First-principles data

DFT-r2SCAN gives Sr2IrPt in R3m a density of electronic states g(E) within roughly 0.2 eV on either side of the Fermi level of 0.788 states/eV per atom and an average electron speed at the Fermi level of 3.073 10⁵ m/s.
DFT (LDA) gives InBi2 in P6/mmm (+1.6% uniaxial strain along [1-100]) a density of electronic states g(E) within roughly 0.2 eV on either side of the Fermi level of 0.508 states/eV per atom and an average electron speed at the Fermi level of 10.14 10⁵ m/s.
LAK predicts that Ni2SnSb in P-6m2 (+2.25% biaxial strain in the (11-20) plane) has a density of electronic states g(E) within roughly 0.2 eV on either side of the Fermi level of 0.528 states/eV per atom, an average electron speed at the Fermi level of 6.133 10⁵ m/s, a strain energy Es of 9.291 meV per atom and an avg. in-plane stress (+ = tension) of 3.300 GPa.
DFT-r2SCAN gives Cu2ZnPbS2Se2 in P1 a density of electronic states g(E) within roughly 0.2 eV on either side of the Fermi level of 0.250 states/eV per atom.